Simulation summary

According to r²SCAN + T-matrix and Boltzmann transport, a substitutional yttrium impurity at the silicon site (Y_Si) in zinc blende GeSi (F-43m) (ordered model, charge +1, Y relaxed off the site, no free-carrier scattering) (remark: this method missed its lab check on dopants that give free carriers; rough, as it's largely extrapolated to long waves; rough, as its electronic state depends on the k-points; the real, disordered material conducts heat much less well; sensitive to a small gap between the defect's levels) has a phononic thermal conductivity at 300 K with 1 × 10²¹ defects per cubic centimetre of 9.96 W/m-K.